the pre-reaction complex of the gas-phase protolysis InF3 + CH3OH → In(CH3O)F2 + HF (2S+1 = 1) was studied in ωB97X-D3(BJ), where its relative entropy at 298 K and 1 bar (vs. separated reactants) equals -132.8 J/(mol K) and its q_Hirshfeld (first reactant fragment) equals -0.27 e. SiClOC(CH3)(CHC(CH3)(O))* → acac* + SiCl* on Co/Si-terminated CoSi(100) (acac: acetylacetonate) was studied in rev-vdW-DF2 (remark: not checked against measurements), where its reaction energy for separately adsorbed reactants and products equals 0.35 eV. pseudomorphic Ag on Pt(110) was studied in rev-vdW-DF2 (remark: the same calculation in r2SCAN+rVV10 missed its lab check on wetting), where its formation energy per atom of monolayer 1 relative to the unstrained bulk metal (negative = wetting) equals -0.60 eV, its formation energy per atom of monolayer 2 relative to the unstrained bulk metal equals -0.04 eV, its formation energy per atom of monolayer 3 relative to the unstrained bulk metal equals -0.04 eV, its Δγ for the first monolayer, bulk-metal reference equals -0.87 J m-2, its mean adatom binding energy in the first ML, gas-phase atom reference (positive = bound) equals 3.37 eV and its energy per atom to bury the first monolayer beneath the top substrate layer equals 0.72 eV. Within rev-vdW-DF2, the elementary step NH* → H* + N* on NH/Mo(110) (7.1 NH nm⁻² preadsorbed) (simulation cell of 1.12 nm² in the surface plane) (remark: this method missed its lab check on clean surfaces' barriers; the layer has a lower arrangement that the search missed; the layer rearranges into a higher form than its reference, and a lower one may exist; the search may have missed a lower arrangement of the layer) is found to have a transition-state energy relative to the separately adsorbed products of 1.54 eV and a TS energy shift, covered minus clean surface, gas-referenced of 0.47 eV. Within r2SCAN ΔSCF on r2SCAN+rVV10 geometries, a Cl atom (in BCl2; bonded to B; one of 2 alike) of reacted BCl3 (split into BCl2F (with F from the slab, with no bond to the surface) and Cl (on Si)) on silicon (100) surface in the 2×1 reconstruction with one fluorine atom bonded to each dimer atom (at a coverage of 0.85/nm²) (remark: not checked against measurements; other products may be lower) is found to have a Cl 2p3/2 binding energy minus that of Cl bonded to B in gaseous BCl3 of -0.79 eV, an initial-state contribution to the Cl 2p3/2 core-level shift relative to Cl bonded to B in gas-phase BCl3 of 0.12 eV and a final-state effect on the Cl 2p3/2 core-electron binding energy shift from Cl bonded to B in gaseous BCl3 of -0.91 eV. the reaction MoOCl4(g) + 5 SiH4(g) → MoSi2(s) + 2 SiCl2(g) + SiO(g) + 10 H2(g) was studied in r2SCAN+rVV10//rev-vdW-DF2 (remark: this method missed its lab check, putting depositions too far uphill), where its electronic energy of reaction equals 0.77 eV, its reaction free energy ΔG(T = 200 °C, p_i = 1 bar for each gas) equals -3.62 eV, its reaction free energy ΔG(T = 300 °C, p_i = 1 bar for each gas) equals -4.45 eV and its reaction free energy ΔG(T = 400 °C, p_i = 1 bar for each gas) equals -5.29 eV. Within ωB97M-V//ωB97X-D3(BJ), gaseous IrMe2 (name: dimethyliridium) (remark: a ground state's spin is unsure) is found to have a contribution of iridium 5d atomic orbitals to the molecular orbital holding the excess electron in the relaxed anion of 80 %, a contribution of iridium 6s atomic orbitals to the molecular orbital holding the excess electron in the relaxed anion of 15 % and an excess-electron orbital RMS radius (optimised anion) of 1.4 Å. InGaZnO4 (R3m) with Si on 25% of the Ga sites (3.1×10²¹ cm⁻³) (crystal with Ga and Zn in separate layers, periodic array of neutral dopants, at the undoped r2SCAN lattice, no spin-orbit coupling) was studied in r²SCAN (remark: the same calculation in HSE06 missed its lab check), where its rigid-band blue shift of the absorption edge of the undoped host at the same electron density equals 1.984 eV, its rigid-band conductivity effective mass of the pure host at the same free-electron density equals 0.659 m₀ and its unscreened plasma frequency ħω_p (rigid-band model of the undoped host, same electron density) equals 2.53 eV. Within r2SCAN ΔSCF on r2SCAN+rVV10 geometries, a surface O atom (bonded to H and 2 Hf; donating an H bond to O; level with the adsorbate-free surface's top heavy atom) beside reacted acetylacetone (enol) (split into C5H7O2 (on Hf) and H (on O)) on bare monoclinic HfO2(001) (coverage 0.95 per nm²) (remark: its lab check passed, but had no case like this; the surface is metastable, as it has a lower form; other products may be lower) is found to have an O 1s binding energy (referenced to the vacuum level of the adsorbate-free surface, calibrated to one measured line) of 537.40 eV, an oxygen 1s core-electron binding energy shift (ΔCEBE) from the same level in the substrate of 1.35 eV, a ΔBE_initial(O 1s) vs. substrate peak of 0.47 eV and a ΔBE_final(O 1s) vs. substrate peak of 0.88 eV. the surface reaction SiFCH3(ad) → CH3(ad) + SiF(ad) on Si-terminated TiSi2(021) (C49 phase, axis order a < c < b) was studied in harmonic transition-state theory on RPBE//rev-vdW-DF2, where its decadic logarithm of the forward rate coefficient in s⁻¹ at 200 °C equals -1.5, its decadic logarithm of the forward rate coefficient in s⁻¹ at 300 °C equals 0.9, its decadic logarithm of the forward rate coefficient in s⁻¹ at 400 °C equals 2.6 and its log10 of the reverse reaction rate per site in s⁻¹ at unit coverages and 300 °C equals -0.8. CH3C(O)2CHC(CH2)O* + O* → CH3C(O)2CHC(CH)O* + OH* on Ru(10-15) was studied in r2SCAN+rVV10//rev-vdW-DF2 (remark: not checked against measurements), where its reaction energy for separately adsorbed reactants and products equals 0.89 eV. The reaction O-H* + MoOF4 → O-MoOF3* + HF on TiN(111) with a full monolayer of O at the next-layer N lattice sites and 1/3 ML H bonded to O (0.93 nm² periodic slab, gas held at 10 Pa) was studied in transition-state theory on optB88-vdW//r2SCAN+rVV10 (remark: r2SCAN+rVV10 missed its lab check on sticking probabilities; crowded by its periodic images; the adsorbed molecule is an ion; with estimated vibrations), where its Arrhenius activation energy referenced to the adsorbed state at 250 °C equals 0.31 eV and its decadic logarithm of the rate coefficient in s⁻¹ for reaction out of the adsorbed state at 250 °C equals 9.3. Within r2SCAN+rVV10, SiMe2(NMe2)2 adsorbed on bare Rh(111) (molecular adsorbate, areal density 1.01 nm⁻²) is found to have a total Bader charge summed over the adsorbate atoms, net of nuclear charge of 0.18 e and a change in work function on adsorption (ΔΦ) of -2.08 eV. Within binary-encounter-Bethe (BEB) theory on Hartree-Fock orbitals with an ωB97M-V threshold, gaseous HNEtMe (name: ethylmethylamine) (remark: not checked against measurements) is found to have a Maxwellian electron-impact ionization rate coefficient at T_e = 2 eV of 2.7e-16 m³/s, a Maxwellian electron-impact ionization rate coefficient at T_e = 3 eV of 2e-15 m³/s, a Maxwellian electron-impact ionization rate coefficient at T_e = 5 eV of 1.3e-14 m³/s and a Maxwellian electron-impact ionization rate coefficient at T_e = 10 eV of 7e-14 m³/s. Within binary-encounter-Bethe (BEB) theory on Hartree-Fock orbitals with an ωB97M-V threshold, gaseous GeEt3Cl (name: chlorotriethylgermane) (remark: not checked against measurements) is found to have a total cross section for ionization by electron impact at 10 eV of 0.0906 Å², a total cross section for ionization by electron impact at 12 eV of 0.713 Å², a total cross section for ionization by electron impact at 15 eV of 2.81 Å², a total cross section for ionization by electron impact at 20 eV of 8.05 Å², a total cross section for ionization by electron impact at 30 eV of 15.7 Å² and a total cross section for ionization by electron impact at 50 eV of 21.9 Å². Zinc hopping between interstitial positions in diamond (carbon) (path: the lowest for long-range travel, charge +2) was studied in r²SCAN (remark: this method missed its lab check), where its activation energy for migration under hydrostatic strain, volume change -1.5% equals 0.718 eV, its activation energy for migration under hydrostatic strain, volume change +1.5% equals 0.609 eV, its minimum hopping barrier among orientations at ε_biaxial = -2% in the (001) plane equals 0.782 eV, its minimum hopping barrier among orientations at ε_biaxial = +2% in the (001) plane equals 0.526 eV, its activation energy for migration in the most favorable orientation, uniaxially stressed along [110] to -1% strain equals 0.564 eV and its activation energy for migration in the most favorable orientation, uniaxially stressed along [110] to +1% strain equals 0.503 eV. wurtzite-structure Al0.75Sc0.25N with 25% of its cation sites occupied by Ga (fully relaxed, single Al24Sc12Ga12N48 SQS, single domain) was studied in HSE06 (remark: not checked against measurements), where its e33 piezoelectric coefficient equals 1.91 C/m2, its e31 piezoelectric coefficient equals -0.64 C/m2, its e15 piezoelectric coefficient equals -0.27 C/m2 and its e31,eff of a substrate-clamped thin film equals -1.54 C/m2. An O atom (bonded to 1 In and 2 Ga; 3.56 Å from the defect) at an O vacancy holding one H (charge -1; as H on metal; the missing O was bonded to 2 Ga and 1 Zn; nearest metals Ga at 1.8 Å, Zn at 2.0 Å, Ga at 2.8 Å, Zn at 3.1 Å and Zn at 3.6 Å) in low-density non-crystalline InGaZnO4 (mass density 5.24 g/cm³) was studied in r²SCAN (remark: not checked against measurements; a learned potential made the glass; it may ionize in a larger cell; metals trap two of the electrons, and in HSE06 such forms are almost never as stable as charge +1; without the cell's charged background, about 0.2 eV higher per unit of positive charge; with the core hole its sign may differ), where its initial-state ΔBE(O 1s) vs. the O mean in the defect-free film equals 0.38 eV and its initial-state contribution to the O 1s binding energy shift, referenced to the same atom with no defect present equals -0.10 eV. Within HSE06 ΔSCF on r2SCAN+rVV10 geometries, an I atom (bonded to 2 Zr of the surface) of reacted SiH2I2 (split into SiH2 (on O and Zr), I (on Zr) and I (with no bond to the surface)) on hydroxylated monoclinic ZrO2 (-111) facet with 4.5 μ-OH groups per nm² (at a coverage of 0.75/nm²) (remark: not checked against measurements; other products may be lower) is found to have an I 3d5/2 binding energy minus that of I bonded to Si in gaseous SiH2I2 of -3.13 eV. CH2* + O* → CH* + OH* on Co(0001) was studied in harmonic transition-state theory on rev-vdW-DF2 (remark: this method missed its lab check on barriers), where its log10(k_f/s⁻¹) at 200 °C, per site at unit coverages equals 2.4, its log10(k_f/s⁻¹) at 300 °C, per site at unit coverages equals 4.3, its log10(k_f/s⁻¹) at 400 °C, per site at unit coverages equals 5.6 and its log10 of the reverse reaction rate per site in s⁻¹ at unit coverages and 300 °C equals 4.0. Within PBEsol on r2SCAN geometries, an interstitial Li impurity in hydrogenated silicon carbonitride dielectric (amorphous SiCN:H, [H] = 21 at.%) (mean over the most stable site of each cell) (remark: not checked against measurements; the glass is a bond-switching model; charge or spin leaves the guest in some cells; the guest binds to a flaw of the glass in some cells) is found to have a trap level E_t − E_v (+/0) of 1.49 eV. An O atom (bonded to 2 O) of intact adsorbed O3 on pristine (010) facet of Pnma NiSi (smallest lattice constant b) (at a coverage of 0.89/nm²) was studied in PBEsol ΔSCF on r2SCAN+rVV10 geometries (remark: not checked against measurements; the thin slab distorts; the surface is metastable, as it has a lower form; at best metastable, as a reacted form is lower), where its core-level O 1s binding-energy shift (relative to O bonded to 2 O in gaseous O3, after adding the adsorbate-free surface's work function) equals -9.78 eV. polar orthorhombic (Pca21) ZrO2 with Y on 6.25% of the cation sites and Ta on 6.25% of the cation sites ((001) film at 0% biaxial strain, one quasi-random Zr28Y2Ta2O64 cell, uniform polarization reversal through the tetragonal structure) was studied in PBEsol (remark: not checked against measurements), where its E_reversed − E_initial (dopants fixed in place) equals -3.5 meV per formula unit and its spontaneous polarization P_s (half the switched charge along c) equals 53.6 μC/cm². An H atom (neighbours Zn at 1.67 Å (which has 3 O), Zn at 1.74 Å (4 O); nearest O at 2.59 and 2.69 Å) at interstitial H (charge -1; as H on metal; nearest metals Zn at 1.7 Å, Zn at 1.7 Å, In at 2.8 Å, Ga at 3.0 Å and Zn at 3.4 Å) in amorphous mixed oxide of indium, gallium and zinc in the atomic proportions 1:1:4 was studied in r²SCAN (remark: such values missed their lab check, which had only other elements; a learned potential made the glass; usually not the lowest form at this charge), where its ²H quadrupole coupling constant C_Q equals 0.051 MHz and its asymmetry parameter η of the electric field gradient tensor equals 0.41.